compound	space group	system	theory	remark	electron affinity (EA) [eV]
FeO5Ti2	Cmcm	(001) face, 5.0 Å thick	r2SCAN+rVV10	-	3.23
AsGa4InSb4	Cm	(010) face, 4.3 Å thick	DFT-PBEsol	-	3.86
scheelite-type O4RbRe	-	(001) face, 16.2 Å thick	DFT-PBEsol	-	3.27
Hf3Zr2S4Se6	Cm	sheet, 2 layers	DFT (LDA)	-	5.50
CuK2S4V	Fddd	(100) face, 5.3 Å thick	hybrid DFT (HSE06)	-	3.12
Al3Ga2N5	I4/mmm	(001) face, 10.3 Å thick	DFT (r2SCAN)	-	1.96
BrClHTl	Cm	(010) face, 15.0 Å thick	HISS	-	2.24
GeSn	P63mc	(10-10) face, hydrogen-terminated film, 15.0 Å thick	HSE12s	doubtful: this k-mesh is coarse for a metal	3.83
BaCaCdAs2	Cmc21	(100) surface, 6.6 Å film	DFT-PBEsol	-	3.36
GdOCl	P4/nmm	(100) surface, 5.8 Å film	DFT-PBEsol	-	2.98
Al2AsB3P4	R3m	(11-20) face, 3.5 Å thick	r2SCAN+D4	-	4.43
AsSr	Immm	(100) face, 9.1 Å thick	DFT (r2SCAN)	-	2.49
ZrTeS4	P2/m	sheet, 1 layer	EV93	-	4.27
CsNbTe4Tl2	I-42m	(001) face, 18.0 Å thick	DFT (r2SCAN)	-	3.62
thortveitite-type As2Mn2O7	-	(110) face, 5.2 Å thick	DFT-PBEsol	not the ground state	4.66
LiO2	Pbca	(001) face, 3.7 Å thick	DFT-PBEsol	-	5.31